AgBiSbI [R3m] / r2SCAN+D4 / formation energy per atom: -0.20 eV per atom
Pt6BiSb [I4mm] / PET-OMAD-S (machine-learned potential) / formation energy per atom: -0.11 eV per atom
Ta2Nb5N7 [C2/m] / MACE-MPA-0 (machine-learned potential) / formation energy per atom: -0.96 eV per atom
cubic perovskite lanthanum scandate [Pm-3m] / WC (remark: doubtful: it includes the strain energy of another functional's geometry) / formation energy per atom: -3.53 eV per atom
TaWN [P3m1] / DFT (PBE) / formation energy per atom: -0.32 eV per atom
PbTiN2 [R-3m] / DFT (PBE) / formation energy per atom: -0.37 eV per atom
moschelite (mercurous iodide) [I4/mmm] / r2SCAN+D3(BJ) / formation energy per atom: -0.48 eV per atom [experiment: formation enthalpy = -120.9 kJ/mol for Hg2I2, or -0.3133 eV/atom (298 K)]
RuCoNiSi6 [P3m1] / PET-OMat-S (machine-learned potential) / formation energy per atom: -0.37 eV per atom